EuGe(PO₄)₂ (C2/m) / r²SCAN shifted to the HSE06 gap / refractive index along the b axis at 589 nm: 1.69 / index of refraction at 18° to the a-axis for a wavelength of 589 nm: 1.69 / refractive index (589 nm, 13° from c): 1.76
V3Al (P4/mmm) / r²SCAN / volume: 14.2 A^3/atom
TiIr₂ (C2/m) / r²SCAN / worst-axis ρ0λ: 19.1 ×10⁻¹⁶ Ω m²
Sr₃Al₈ (Immm) / r²SCAN / formation energy per atom: -0.26 eV atom⁻¹
CaBiO(PO4) (P-1) / GW (G₀W₀@r²SCAN) / calculated smallest direct band-gap energy Eg,dir: 5.90 eV / Z factor at the valence band edge: 0.80 / quasiparticle weight at the conduction band minimum: 0.84 / calculated band gap including spin-orbit coupling: 5.43 eV / calculated smallest direct gap including spin–orbit coupling (SOC): 5.47 eV
Na₃CoSc₃O₈ (R3̄m) / r²SCAN+U / ab-plane effective electron mass: 1.4 m_e / conduction-band effective mass along c: 2.7 m_e
Ca₈Ga₂Si (C2/m) / r²SCAN / local magnetic moment on Ga: -0.04 Bohr magnetons / local magnetic moment on Si: -0.07 Bohr magnetons
Mg₄IrPtSi₂ (P6̄m2) / r²SCAN (remark: metallic, and in good metals electrons carry most of the heat) / carrier thermal conductivity at 300 K according to the Wiedemann–Franz law: 88 W/m·K / Pugh ratio (K/G): 1.51 / longitudinal speed of sound: 5.63 km s⁻¹ / transverse wave speed cT: 3.34 km s⁻¹ / Debye-averaged speed of sound: 3.70 km s⁻¹ / Debye temperature θD: 431 K / κ_min: 1.0 W/m·K